First-principles data

revTPSS predicts that Pb2ZrBaO6 (P4mm) has a calculated band gap of 0.74 eV. TPSS gives Ni2Cu4SnSb7 (Pm) a density of states within about 0.4 eV of the Fermi level of 0.426 states/eV per atom.